Compound & Symmetry & Theory & Mixing energy relative to CaF2 and CaH2 in the Pnma structure [meV per atom] \\
\hline
Ca4 F5 H3 & Pm & HSE06 & 24.75 \\